Calculated properties

LaMgIn [P-62m] was studied in r²SCAN, where its volumetric mass density equals 5.36 g/cc, its E_hull (compound itself excluded from the hull) equals -48 meV per atom, its cohesive energy equals 3.22 eV per atom and its D(EF) equals 0.14 per eV per atom.

Within r²SCAN, KCuNi2O6 [Cmcm] is found to have a volumetric mass density of 3.99 g/cc, an E_hull (compound itself excluded from the hull) of -13 meV per atom and a cohesive energy of 4.16 eV per atom.

Zr10ON10 [R3m] was studied in PBEsol, where its volumetric mass density equals 7.15 g/cc, its E_hull (compound itself excluded from the hull) equals 55 meV per atom and its D(EF) equals 0.22 per eV per atom.

Within r²SCAN, Ti4NbN5 [I4/m] is found to have a volumetric mass density of 6.04 g/cc, an E_hull (compound itself excluded from the hull) of 39 meV per atom, a cohesive energy of 6.69 eV per atom and a D(EF) of 0.35 per eV per atom.

Sc5GaS4 [I4/m] was studied in r²SCAN, where its volumetric mass density equals 3.82 g/cc, its E_hull (compound itself excluded from the hull) equals 17 meV per atom, its cohesive energy equals 5.29 eV per atom and its D(EF) equals 0.34 per eV per atom.

Ca18Mg5PtO24 [P-1] was studied in PBE0, where its volumetric mass density equals 3.83 g/cc.

Within r²SCAN, YThCo10 [Cmmm] (no spin) is found to have a volumetric mass density of 9.64 g/cc, a cohesive energy of 4.55 eV per atom and a D(EF) of 1.695 per eV per atom.

LiSc12(NH)(NH2)5F30 [P1] was studied in r²SCAN, where its volumetric mass density equals 2.79 g/cc, its E_hull (compound itself excluded from the hull) equals 27 meV per atom and its cohesive energy equals 5.26 eV per atom.

Experimentally, SrBi2O4 (C2/m) has a density of 7.392 g/cm³ (from XRD lattice parameters). SrBi2O4 [Pbam] (no spin) was studied in r2SCAN+rVV10, where its volumetric mass density equals 6.73 g/cc and its cohesive energy equals 4.40 eV per atom.

In the lab, CoF2 (P42/mnm) shows a density of 4.46 g/cm³ (298 K). cobalt(II) fluoride [Fm-3m] was studied in r2SCAN+U, where its volumetric mass density equals 5.21 g/cc and its E_hull (compound itself excluded from the hull) equals 36 meV per atom.

CuNbN2 [R-3m] was studied in r²SCAN, where its volumetric mass density equals 6.18 g/cc, its E_hull (compound itself excluded from the hull) equals 135 meV per atom and its cohesive energy equals 5.55 eV per atom.

KBa2ReO6 [P21/c] was studied in r²SCAN, where its volumetric mass density equals 6.07 g/cc, its E_hull (compound itself excluded from the hull) equals -28 meV per atom and its cohesive energy equals 5.43 eV per atom.